Simulation summary

According to r2SCAN+rVV10, tetragonal Ba1 Ga3 Mg1 in I-4m2, #119 has a ρ_calc of 5.27 g cm⁻³, a signed distance to the hull of all other phases (positive above) of -2 meV per atom, a cohesion energy of 3.09 eV/atom and a N(EF) of 0.36 per eV per atom.
According to r2SCAN+rVV10, Na2GdCl5 in Pnma has a ρ_calc of 3.43 g cm⁻³, a signed distance to the hull of all other phases (positive above) of 8 meV per atom and a cohesion energy of 4.05 eV/atom.
At the DFT (r2SCAN) level, rhombohedral Cl1 P1 Sr2 in R-3m, #166 shows a ρ_calc of 3.33 g cm⁻³, a signed distance to the hull of all other phases (positive above) of -35 meV per atom and a cohesion energy of 4.02 eV/atom.
At the DFT (r2SCAN) level, tetragonal Al2 Pd5 Y1 in I4/mmm, #139 shows a ρ_calc of 8.92 g cm⁻³, a signed distance to the hull of all other phases (positive above) of -53 meV per atom, a cohesion energy of 4.93 eV/atom and a N(EF) of 0.24 per eV per atom.
According to r2SCAN+D4, triclinic ordered Se4I0.5Br0.5 in P1, #1 has a ρ_calc of 4.64 g cm⁻³.
At the r2SCAN+D3 level, rhombohedral I6 Mg1 Zr3 in R-3, #148 shows a ρ_calc of 5.42 g cm⁻³ and a signed distance to the hull of all other phases (positive above) of 205 meV per atom.
According to DFT (r2SCAN), monoclinic Cr1 La2 O6 Ru1 in P21/c, #14 has a ρ_calc of 7.18 g cm⁻³, a signed distance to the hull of all other phases (positive above) of 30 meV per atom and a cohesion energy of 6.25 eV/atom.
According to DFT-PBE, cubic barium diazenide in Pa-3, #205 (spin polarisation off) has a ρ_calc of 4.51 g cm⁻³, a cohesion energy of 4.41 eV/atom and a N(EF) of 1.43 per eV per atom.